| Formula | Symmetry | Case | measured | Method | Result |
|---|---|---|---|---|---|
| Cs₂LiInCl₄ (cesium lithium indium chloride) | P4mm, no. 99 | sulfur atom occupying a chlorine lattice site (S_Cl) (next to 1 Li), on 1 of 16 sublattice sites | - | PBEsol | substitution energy E_sub 3.46 eV |
| β-tin nitride | - | - | Sn3N4 (γ, spinel, Fd-3m): band gap = 1.55 eV | HSE06@PBE | calculated electronic band gap 1.30 eV |
| Hg₄ZnTe₅ (mercury zinc telluride) | Cm, no. 8 | neutral tellurium vacancy (V_Te) (site 2 of 5), periodic cell with 30 atoms | - | PBEsol | average outward relaxation of the first-neighbor shell around the defect -0.108 Å; maximum host-atom displacement 1.925 Å |
| monoclinic hafnium oxide(010) | - | film thickness 5.2 Å | HfO2 (phase not stated): electron affinity = 2.5 eV | PBE | EA 1.98 eV |